{"formula": "B2 NiAl", "sg": "Pm-3m", "case": "+2% uniaxial strain along [111]", "xc": "DFT-LDA", "remark": "without LO-TO splitting", "top optical phonon [cm⁻¹]": 319}